According to HSE12s, Ag2AuIn (P4/mmm) has a density of states within about 0.2 eV of the Fermi level of 0.239 states/eV per atom and a mean Fermi velocity of 14.18 10⁵ m/s.